[transition-state theory on HSE06-D3(BJ)//r2SCAN+rVV10] a-SiO₂ with an OH site density of 4.1 sites/nm², (1-ethyl-1,4-cyclohexadiene)(ethylbenzene)ruthenium adsorbed on a full inhibitor layer of trimethoxy(propyl)silane (bound by Si(nPr)(OMe)3 + H* → SiC5H13O2* + CH4O; 2.8 per nm²), supercell area of 1.45 nm² (remark: not checked against measurements; one patch of a glass that a learned potential made; the slab has a lower form; with estimated vibrations): lg(k_des/s⁻¹), molecular desorption, T = 150 °C = 11.9
[transition-state theory on optB88-vdW//r2SCAN+rVV10] clean Cu(111), HfCl4 adsorbed on a full inhibitor layer of CF3C2H4SH (bound by CF3C2H4SH → C3H4SF3* + ½ H2; 6.1 per nm²), supercell area of 1.48 nm² (remark: not checked against measurements; with estimated vibrations): lg(k_des/s⁻¹), molecular desorption, T = 150 °C = 12.0, lg(k_des/s⁻¹), molecular desorption, T = 250 °C = 12.9